{"compound": "ordered Ga0.5Al0.5B2N3", "space_group": "P3m1, #156", "system": "neutral antisite Al on the Ga sublattice, 48-atom simulation cell, with respect to the elemental phases", "method": "MACE-MPA-0 (machine-learned potential)", "defect formation energy [eV]": -1.93}